Calculated properties

With DFT (PBE), we obtain for AlIn7Ga4As12 (#1) a mixing energy relative to In2GaAs3 and Al2GaAs3 in the Cm structure of 5.148 meV/atom. Calculations on Al3InGa2As6 (#1) with HSEsol (remark: doubtful: it includes the strain energy of another functional's geometry) yield a mixing energy relative to In2GaAs3 and Al2GaAs3 in the Cm structure of 1.830 meV/atom.